Simulation summary

compound, space group, case, theory, remark, result
trigonal AlGaI6O18, "P3, no. 143", -, DFT (r2SCAN), doubtful, hole mass (harmonic mean over directions) 4.571 m_e
rock-salt SnP, Fm-3m, "neutral O interstitial, 32-atom cell, from the pure elements", DFT-PBE, doubtful, formation energy -1.16 eV